Simulation summary

HfCr6P4 (space group P-6m2) by r2SCAN meta-GGA => N(E_F) with SOC 0.43 per eV per atom, cohesive energy per atom with spin-orbit coupling (SOC) 4.24 eV atom⁻¹